Computed values

Q: What does DFT-r2SCAN give for hydrogen interstitial at the coincident-site interface joining IrAl(110) to the O-terminated α-quartz-type SiO$_2$(0001) face (lowest-energy site, one solute atom per 1.27 nm², 10:6 surface unit cell match, twist angle 0°, SiO$_2$ strain 1.4% and -0.6%) (remark: an idealized interface, with no sites tried inside the SiO2; the partner has distorted; the host has moments that may be an artifact)?
A: The shortest H-Ir distance from the solute is 1.57 Å, the Bader charge of the H solute is -0.05 e and the Voronoi volume of the H solute is 16.4 Å³.